Task: estimate the r2SCAN+rVV10 result for the (0001) surface of BN (space group P-6m2).
Answer: semilocal ionisation energy 6.06 eV and semilocal electron affinity 1.17 eV
Experimentally, BN (cubic, F-43m) has an electron affinity of -0.3 eV.